At the HSE06 level, Mn1 Na2 O4 Rb1 (I-4) (on the lattice of RbNa2ReO4) shows a magnetization M of 0.2 Bohr magnetons per atom. At the PBEsol level, Co2 Na3 O6 Sb1 (C2/m) (spins up-up-down) shows a magnetization M of 0.2 Bohr magnetons per atom. According to HSE06, Co3AgCu4 (Pmm2) (on the lattice of Pt3AgCu4) has a magnetization M of 0.8 Bohr magnetons per atom. At the HSE06 level, F6 Fe1 Rb1 (R-3m) (spins 120° spiral) shows a magnetization M of 0.0 Bohr magnetons per atom. According to mBEEF, O8 S2 Tl1 V1 (C2/m) has a magnetization M of 0.2 Bohr magnetons per atom. According to LDA, a 2D sheet of Cl1 O1 V1 (+2.4% biaxial strain in its plane) has a magnetization M of 0.7 Bohr magnetons per atom. According to HSEsol, Cu2 Gd2 S5 (P4_2/m) has a magnetization M of 1.4 Bohr magnetons per atom. According to r²SCAN, Co9 Ga2 Zn1 (P4/mmm) (at 8 GPa) has a magnetization M of 1.1 Bohr magnetons per atom. According to r²SCAN, H1 I1 Mn1 O1 (Pmc2_1) has a magnetization M of 0.0 Bohr magnetons per atom. At the PBEsol+SOC level, Fe14CoNi (I4/mmm) shows a magnetization M of 2.2 Bohr magnetons per atom. According to vdW-DF2, Co4 Fe1 Pd2 Pt3 (Pmm2) (at 15 GPa) has a magnetization M of 1.1 Bohr magnetons per atom. At the BEEF-vdW level, Hf3FeCo2 (P-3m1) (+6.75% shear strain between [11-20] and [1-100]) shows a magnetization M of 0.3 Bohr magnetons per atom. At the HSE06 level, BaSrMn4O8 (P-31m) shows a magnetization M of 1.1 Bohr magnetons per atom. According to r²SCAN, Ag4 Co1 Cu1 W2 (P4/mmm) (on the lattice of W2CoPt4Cu) has a magnetization M of 0.7 Bohr magnetons per atom. According to PBEsol, Au3 Co1 In3 Sn1 (Pmm2) (spins alternating (001) planes) has a magnetization M of 0.0 Bohr magnetons per atom. According to PBE0, RbFeGaF6 (P312) (+2.4% shear strain between [0001] and [1-100]) has a magnetization M of 0.4 Bohr magnetons per atom. At the PBEsol level, Cu1 Mo1 O4 (C2/c) shows a magnetization M of 0.1 Bohr magnetons per atom. According to OFR2, Fe1 S3 U1 (Cmcm) (+2.4% uniaxial strain along [001]) has a magnetization M of 0.4 Bohr magnetons per atom. According to r2SCAN+rVV10, VRu5ZrN7 (R3m) (on the lattice of VTi5ZrN7) has a magnetization M of 0.2 Bohr magnetons per atom. According to AM05, Ca1 Ge2 Mn2 Sc1 (P-3m1) (spins up-up-down) has a magnetization M of 0.4 Bohr magnetons per atom. According to HSE06, Cr2Se3 (P-31c) has a magnetization M of 1.2 Bohr magnetons per atom. According to LDA, L12 TiCo3 (Pm-3m) has a magnetization M of 0.0 Bohr magnetons per atom. At the HSE06 level, Ag1 O6 V2 (P-1) shows a magnetization M of 0.1 Bohr magnetons per atom. At the r2SCAN-L level, Co1 Fe5 Ni2 (I4/mmm) shows a magnetization M of 2.0 Bohr magnetons per atom. At the r²SCAN level, Mn3CdO4 (R-3m) shows a magnetization M of 0.0 Bohr magnetons per atom. At the rSCAN level, Ni1 Pt5 Sb1 (P4/mmm) shows a magnetization M of 0.0 Bohr magnetons per atom. According to LDA, Co1 Ir2 Pt1 (P4mm) (spins parallel) has a magnetization M of 0.3 Bohr magnetons per atom. At the PBEsol level, Co3 Cu1 (Pmmn) shows a magnetization M of 1.2 Bohr magnetons per atom. At the MS-PBEl level, Mn2Pd3Al (P4mm) (spins alternating (101) planes) shows a magnetization M of 0.0 Bohr magnetons per atom. According to revTPSS, Co1 Ir1 Mg1 Sn1 (F-43m) (-1.5% biaxial strain in the (110) plane) has a magnetization M of 0.1 Bohr magnetons per atom. At the MGGAC level, Cr1 Pt4 (P-1) (-3.6% biaxial strain in the (100) plane, other dimensions held) shows a magnetization M of 0.0 Bohr magnetons per atom. At the r²SCAN level, Co2 Fe1 Ga1 (Fm-3m) (-0.8% biaxial strain in the (001) plane) shows a magnetization M of 1.3 Bohr magnetons per atom. Experimentally, unstrained Co2 Fe1 Ga1 (Fm-3m) has a saturation moment per atom of 1.29 μB (at 4.2 or 5 K).